(101)-oriented phi-AgIn2 surface, outermost layer In, subsurface Ag by DFT (r2SCAN) -> surface energy γ 0.6 J/m²
Sc4SeS5 (space group C2/m), (201) surface, ending in half a plane of Se over S, from the bulk band edges by DFT (r2SCAN) -> electron affinity (EA) 5.9 eV
SrTa2O6 (space group Pnma), (100) surface, ending in 2 O over Sr, from the bulk band edges by hybrid DFT (HSE06) -> VBM depth below vacuum 7.7 eV
SrGa2O4 (space group P21/c), Mn on Ga's site, site 4e at 0.22 0.56 0.37 by r2SCAN with HSE06 band edges (remark: further charges may be stable) -> full width at half maximum of the emission band at 300 K for hole capture at charge 0 0.73 eV